Simulation summary

Na substituting for Si in AlB2-type YSi₂ (doped with 6.25% sodium) was studied in r²SCAN, where its unit cell dimension a equals 4.140 angstrom, its cell parameter along the c axis equals 3.954 angstrom, its mean distance between the dopant and its 3 nearest neighbours equals 2.522 angstrom and its relative change in mean atomic volume equals 2.207 %.
Within r²SCAN, Bi substituting for P in cubic BP (substitution level 1/27) is found to have a unit cell dimension a of 4.567 angstrom, a mean distance between the dopant and its 4 nearest neighbours of 2.210 angstrom and a relative change in mean atomic volume of 2.315 %.
Within r²SCAN, K substituting for Lu in scheelite-type LuVO4 in I41/a (1 in 8) is found to have a unit cell dimension a of 5.002 angstrom, a cell parameter along the c axis of 11.14 angstrom, a mean distance between the dopant and its 8 nearest neighbours of 2.555 angstrom and a relative change in mean atomic volume of 2.720 %.
Within r²SCAN, Si substituting for Al (10-fold site) in NiAl₅ in I4/mcm (substitution level 1/40) is found to have a unit cell dimension a of 6.162 angstrom, a cell parameter along the c axis of 9.739 angstrom, a mean distance between the dopant and its 10 nearest neighbours of 2.638 angstrom and a relative change in mean atomic volume of -0.420 %.